WSSe in Cm, no. 8 / GFN1-xTB (tight binding) / atomic volume: 18 Å^3/atom
antifluorite Na2Se in Fm-3m, no. 225, (110) facet, 4.8 Å thick film / DFT-PBEsol / E_vac − E_CBM: 2.2 eV
InGa2AlAs4 in Pm, no. 6, neutral gallium antisite on the aluminum site (Ga_Al), cell size N_atoms = 32 / PBE+D3(BJ) / calculated E_LUMO − E_HOMO: 0.028 eV
EuMnCoAs2 in I-4m2, no. 119 / DFT-r2SCAN / net spin moment: 2.2 Bohr magnetons per atom
Cu2Al5 in P-1, no. 2 / DFT (LDA) / unit-cell parameter a: 2.718 Å / lattice parameter b: 6.057 Å / lattice parameter c: 6.512 Å
Al3InO6 in Pc, no. 7 / DFT-PBE / mean In–neighbor distance (6 nearest neighbors): 2.220 Å / mean Al–neighbor distance (6 nearest neighbors): 1.959 Å
SnHfO3 in R-3, sheet, 2 layers / HSE06@PBE / ionization energy: 5.5 eV
hcp Al in P63/mmc, (10-10) surface, 9.8 Å film / WC / electronic density of states near the Fermi level (within about 0.2 eV): 0.457 states/eV per atom